When a bilayer of GaSe-type GaInSe2 (Se-Ga-In-Se from the bottom) on SnSe2 in AbC BaaB stacking (stacking sequence read from the bottom up, capital letters denote anions, lattice-matched by strain) is calculated with optB86b-vdW (remark: not checked against measurements), the valence band edge referenced to the upper vacuum level is -6.083 eV and the conduction band minimum relative to the top vacuum level is -5.687 eV. We ran DFT (r2SCAN) on Si on O's site in ZnInGaO4 (R3m) (ordered model, (1 Zn + 3 In)-coordinated O site, charge +4, Si relaxed off the site, like an interstitial beside a vacancy) (remark: rough, as an atom is too loosely held to be harmonic) and found that its longitudinal force constant between Si and each of the 3 nearest O atoms neighboring it or its starting site is 23.9 eV/Å², its k_stretch(Si–O) for the 4th closest O to Si among those adjacent to it or to its initial site is 16.3 eV/Å², its Si–In bond-stretching force constant (closest In atom among the neighbours of Si and of its original site) is 3.7 eV/Å², its spring constant for stretching between silicon and each of the 2nd through 3rd closest indium atoms adjacent to it or to its initial position is 2.2 eV/Å² and its Si–Zn bond-stretching force constant (closest Zn atom among the neighbours of Si and of its original site) is 0.7 eV/Å². When Ta on Al's site in Al7BN8 (Cm) (an ordered alloy, on the 4b site with 4 N neighbours at a mean 1.90 Å) is calculated with r2SCAN with HSE06 band edges (remark: a charge may not be stable; the carriers may be the host's own), the lowest thermodynamically stable charge state is -2 e. When a W atom (bonded to 5 Cl, and to N of the surface) of intact adsorbed WCl5 on clean TiN(100) (0.86 nm⁻² coverage) is calculated with r2SCAN on r2SCAN+rVV10 geometries, the atoms-in-molecules (AIM) charge on W in the ground state is 1.74 e, the W Bader charge (core-hole state, incl. hole charge) is 1.31 e, the m_spin at the W site (ground state) is 1.08 μB, the local spin magnetic moment on W in the core-hole state is 0.00 μB and the change in adsorbate Bader electron population from the ground state to the core-hole state (overestimates electron transfer) is 1.24. When F on O's site next to Lu on Hf's site in monoclinic HfO2 (P21/c) (on the O site with 3 Hf neighbours at a mean 2.08 Å, net spin 0 μB at charge 0 and 1 μB at charge -1) is calculated with DFT (r2SCAN) (remark: depends on the cell's size; one charge would lose its carrier to a band), the offset ΔQ of the potential energy curve minima for charge states 0 and -1 is 1.98 amu^½ Å and the ΔR_max between charge states 0 and -1 is 0.17 Å. When the etch step SOCl2(g) → Cl (on 2 La) + SOCl (on 1 La and 1 O), with the surface's La-O formed (SOCl2 breaking its S-Cl bond) on hexagonal La2O3(0001) with no adsorbates (cell area 1.20 nm²) is calculated with r2SCAN+rVV10 (remark: not checked against measurements), the product energy minus the sum of the isolated reactant energies is -2.44 eV. When the reactant complex of the gas-phase reaction Mo(MeCp)(CO)(NO) + SiF(OH)(OSiH3)2 → MoH(OSiF(OSiH3)2)(MeCp)(CO)(NO) (singlet; second reactant: a molecular model of a silanol beside a fluoride; surface modeled: silica) is calculated with ωB97X-D3(BJ), the entropy relative to the separated reactants at 298 K and 1 bar is -229.7 J/(mol K), the bond length d_Mo–Si of the additional bond between the two reacting species is 2.47 Å, the MBO of the extra Mo–Si bond between the two reactants is 0.78, the bond length d_Mo–H of the additional bond between the two reacting species is 1.72 Å, the MBO of the extra Mo–H bond between the two reactants is 0.62 and the net charge of the first reactant fragment from Hirshfeld population analysis is 0.23 e. When Ca on Ba's site in rhombohedral BaTiO3 (R3m) is calculated with hybrid DFT (HSE06) (remark: the carriers may be the host's own; a charge may not be stable; a further charge may be stable), the highest stable charge q is 2 e. We ran DFT (r2SCAN) on an O atom (bonded to 4 In; 2.75 Å from the defect) at interstitial H (charge +1; as a hydroxyl; nearest metals In at 2.5 Å, In at 2.6 Å, In at 2.7 Å, In at 2.8 Å and Zn at 2.9 Å) in amorphous oxide of In and Zn in the atomic ratio 5:1 (remark: not checked against measurements; a learned potential made the glass; without the cell's charged background, about 0.2 eV higher per unit of positive charge; with the core hole its sign may differ) and found that its ΔE_B(O 1s, initial state) with respect to the pristine-film O average is 0.39 eV and its initial-state oxygen 1s core-electron binding energy minus that of the same atom without the defect is 0.22 eV. We ran DFT (r2SCAN) on diffusion of the interstitial N along the Σ3 (111)[1-10] symmetric tilt grain boundary in CsCl-type IrAl (remark: not checked against measurements) and found that its defect segregation energy, E_seg, from the IrAl bulk to the boundary (negative for attraction) is -2.30 eV. We ran r2SCAN on r2SCAN+rVV10 geometries on a Cl atom (bonded to Hf, and to 2 Zn of the surface) of intact adsorbed HfCl4 on fluorinated ZnO(10-10) (wurtzite) with F at 11.9 per nm² (0.75 nm⁻² coverage) (remark: the surface is metastable, as it has a lower form; at best metastable, as a reacted form is lower; a bond of the surface opens) and found that its atoms-in-molecules (AIM) charge on Cl in the ground state is -0.62 e, its Cl Bader charge (core-hole state, incl. hole charge) is 0.04 e and its change in adsorbate Bader electron population from the ground state to the core-hole state (overestimates electron transfer) is 0.26. We ran r2SCAN on HSE06 geometries on a pair made of silicon on the aluminum site and zirconium on the aluminum site in α-Al2O3 (charge +1, spin 1/2, about C1 symmetry, nucleus: Al with 6 O at 1.84 to 1.98 Å, 3.57 Å from the atom with the most spin) (remark: this charge is never the stable one; the isotropic part lacks core polarization) and found that its ²⁷Al isotropic hyperfine coupling constant is 10.0 MHz and its ²⁷Al dipolar hyperfine coupling b (A_∥ = a_iso + 2b) is 0.76 MHz. When an O atom (bonded to 2 In and 2 Ga; 2.70 Å from the defect) at interstitial H (charge -1; as a hydroxyl; nearest metals Ga at 2.4 Å, Ga at 2.5 Å, In at 2.6 Å, Ga at 2.7 Å and In at 2.9 Å) in amorphous In-Ga-Zn oxide (In:Ga:Zn = 2:3:1) is calculated with DFT (r2SCAN) (remark: not checked against measurements; a learned potential made the glass; it may ionize in a larger cell; metals trap two of the electrons, and in HSE06 such forms are almost never as stable as charge +1; without the cell's charged background, about 0.2 eV higher per unit of positive charge; with the core hole its sign may differ), the ΔE_B(O 1s, initial state) with respect to the pristine-film O average is 0.47 eV and the initial-state oxygen 1s core-electron binding energy minus that of the same atom without the defect is -0.21 eV. When an O atom (neighbours Zn at 2.02 Å (which has 3 O), Zn at 2.11 Å (4 O), In at 2.20 Å (5 O), In at 2.22 Å (5 O); 3.0 Å from the defect) at an O vacancy holding one H (charge +1; as H on metal; the missing O was bonded to 4 Zn; nearest metals Zn at 1.9 Å, Zn at 2.0 Å, Zn at 2.2 Å, Zn at 2.3 Å and Zn at 2.7 Å) in amorphous oxide of In and Zn in the atomic ratio 1:5 is calculated with r2SCAN ΔSCF (remark: not checked against measurements; a learned potential made the glass; without the cell's charged background, about 0.2 eV higher per unit of positive charge), the ΔE_B(O 1s) with respect to the pristine-film O average is 0.19 eV. We ran RPBE//rev-vdW-DF2 on the reaction Al(acac)I* → Al(acac)* + I* on Al/Cu-terminated η2-CuAl(001) (axes b < c < a) (acac: acetylacetonate) and found that its energy barrier for the surface reaction from the adsorbed initial state is 0.66 eV. When the aqueous cleavage of the Si-N bond of Si(NHSiH3)2(NH2)-NH2 (a cluster model of silicon nitride) by HO2⁻ (keeping its O-O bond) (3 further explicit waters, etchant at 1 mol/L, associative path) is calculated with LC-ωPBE-D3(BJ)/SMD//B3LYP-D4 (remark: this method missed its lab check), the product-complex free energy at 25 °C, referenced to the free reactants is -38.0 kJ/mol.